{"compound": "BiKP₂S₇", "space_group": "P2₁/c, monoclinic", "system": "(010)-oriented surface, terminated by S over KS", "method": "r2SCAN+rVV10", "surface energy σ [J m⁻²]": 0.31}
{"compound": "manganese monoselenide", "space_group": "P6₃mc, hexagonal", "system": "(11-20)-oriented surface, terminated by MnSe over MnSe", "method": "r2SCAN", "surface energy σ [J m⁻²]": 0.48}